According to r²SCAN, Au2AlRhO4 in No. 164 has a theoretical band gap of 1.1 eV.